DFT results

Compound & Space group & Case & Functional & Result \\
\hline
PdSeS (010) & P21/c & 5.7 Å thick layer & vdW-DF2 & IP 5.49 eV \\
Cd3HgZnSe5 & P1 & - & HSE06+D3(BJ) & theoretical largest spacing between adjacent energy levels near the Fermi level 1.226 eV; theoretical E_LUMO − E_HOMO 1.226 eV \\